Calculated properties

N on O's site near the interface of amorphous Al2O3 on amorphous InGaZn4O7 (6.4 Å into the amorphous InGaZn4O7 from interface 1, at a site bonded to 1 Ga + 1 In + 2 Zn) was studied in HSE (remark: one site in one model; a metastable level; the glass itself may hold the carrier; this method missed its lab check), where its Et − Ev (0/-1), a-InGaZn4O7 equals 0.92 eV, its E_CBM(a-InGaZn4O7) − ε(0/-1) equals 1.55 eV, its Et − Ev (0/-1), a-Al2O3 equals 0.59 eV and its E_CBM(a-Al2O3) − ε(0/-1) equals 4.84 eV.
Within r²SCAN, N on O's site near the interface of amorphous HfO2 on amorphous InGaZn4O7 (0.8 Å into the amorphous InGaZn4O7 from interface 2, at a site bonded to 1 Hf + 1 In + 2 Zn) (remark: one site in one model; a metastable level in HSE06; the glass itself may hold the carrier; includes a wider rearrangement of the stack; not converged with the cell's size; the same calculation in HSE06 missed its lab check) is found to have an Et − Ev (+3/+2), a-InGaZn4O7 of 1.07 eV.